- V_O filled by two H in amorphous In-Ga-Zn-O, In:Ga:Zn = 2:1:2, Fermi level at the conduction-band minimum, relative to ½O2 and ½H2: DD-PBE0 (remark: a learned potential made the glass; not checked against measurements) root-mean-square deviation of the formation energy from its site average, charge +2 0.45 eV, root-mean-square deviation of the formation energy from its site average, charge 0 0.35 eV
- bare Mo(110) versus β-Si3N4(0001) with 6.0 OH and 6.0 NH per nm², initial uptake of MoCl5 after the inhibitor acetylacetone (enol) (100 Pa; a layer with a one-molecule gap in each cell wherever it stays), precursor at 10 Pa: transition-state theory on r2SCAN+rVV10 (no better than guessing on published processes) (remark: this method missed its lab check on sticking probabilities; first steps on ideal surfaces, not a film's selectivity; the slab has a lower form; this approach missed its lab check on selectivity; uptake on Mo(110) may be too high; uptake on hydroxylated Si3N4 may be too high) log₁₀(r(Mo(110))/r(hydroxylated Si3N4)), T = 400 °C 4.8, log₁₀(r(Mo(110))/r(hydroxylated Si3N4)), T = 550 °C 4.7
- Ta(N(CH3)2)3(NH) adsorbed on N-terminated ε-TaN(10-11): rev-vdW-DF2 (remark: this method missed its lab check) formation energy w.r.t. Ta(s) + CH4(g) + NH3(g) + H2(g) -0.01 eV
- the gas-phase dissociative ionization e⁻ + SiMe3(OPh) → SiMe2(OPh) + CH3⁺ + 2 e⁻: PBE0-D3(BJ)//ωB97X-D3(BJ) (remark: not checked against measurements) thermochemical threshold at 0 K 13.82 eV
- two H on one O site, (2H)_O, in amorphous InGaZnO4 with a low density of 5.24 g/cm³, site average: DFT (r2SCAN) (remark: a learned potential made the glass; not checked against measurements) smallest activation energy for an elementary H jump between metal cations, charge state 0 0.77 eV, lowest single-step barrier from two metal-bound H atoms to one metal-bound H and a hydroxyl in charge state 0 1.64 eV, lowest energy barrier for two metal-bonded hydrogen atoms to combine into H2 in a single hop (charge state 0) 1.33 eV
- gas-phase dissociative ionization e⁻ + MgH(tBu) → MgH⁺ + tBu + 2 e⁻: ωB97M-V//ωB97X-D3(BJ) (remark: not checked against measurements) thermochemical threshold at 0 K 8.94 eV
- Ti(OMe)4 adsorbed on amorphous HfO2 with 6.7 OH per nm², molecular adsorption, coverage 0.84 nm⁻²: r2SCAN+rVV10 (remark: one small patch, and a learned potential made the glass; a bond of the surface opens) surface deformation energy 2.73 eV, ΔE_def of the adsorbate 1.90 eV, interaction energy of the strained adsorbate and surface in the distortion/interaction analysis -7.21 eV, nonlocal dispersion component of E_ads -0.89 eV
- loss of one H atom from adsorbed Ru(C2H5) to the Ru(10-15) surface, leaving Ru(CH3CH)* and H*: harmonic transition-state theory on optB88-vdW//rev-vdW-DF2 (remark: the same calculation in rev-vdW-DF2 missed its lab check on barriers) log10 of the forward rate constant in s⁻¹ at 200 °C 9.4, log10 of the forward rate constant in s⁻¹ at 300 °C 10.1, log10 of the forward rate constant in s⁻¹ at 400 °C 10.5, log10 of the reverse rate coefficient in s⁻¹ per surface site at 300 °C, for unit coverages of the reacting species 6.9
- a-Si3N4 surface bearing 4.3 NH2 groups and 4.3 NH groups per nm², reaction NH2* + HCOOH → O2CH* + NH3, 1.16 nm² supercell: ωB97M-V//r2SCAN+rVV10 (remark: not checked against measurements; its edge-sharing tetrahedra may be unusually reactive; one patch of a glass that a learned potential made; the slab has a lower form) E(adsorbed products) − E(separated reactants) -0.74 eV, reaction energy between isolated reactants and isolated products -0.44 eV, overall energy change from isolated reactants to isolated products (with annealing of the surface) -0.60 eV, energy required to desorb the gaseous product 0.30 eV
- gas-phase ion-pair formation e⁻ + MoCl3(NEt2) → MoCl3⁻ + NEt2⁺ (rearranged) + e⁻: r2SCAN-D4//ωB97X-D3(BJ) (remark: not checked against measurements) thermochemical threshold at 0 K 5.84 eV
- a-SiO2 (low density) containing one interstitial Al atom, E_F = E_g/2 above the VBM: PBEsol on r2SCAN geometries (remark: not checked against measurements; the glass is a bond-switching model; a higher charge may be more stable) preferred charge state 1 e
- bare Cu2O(111), ordered monolayer of the thiol C4H10S (R-SH → RS* + H*, R = butyl, H* on a surface anion): r2SCAN+rVV10 on rev-vdW-DF2 geometries (remark: not checked against measurements; a non-stoichiometric surface may be more stable; a small difference, which magnifies errors; at one density or more, the molecules pull a cation off the surface, and may etch it; at one density or more, includes a rearrangement of the surface) differential reaction energy per molecule from 3.23 to 4.84 molecules/nm² (negative = favorable) -1.9 eV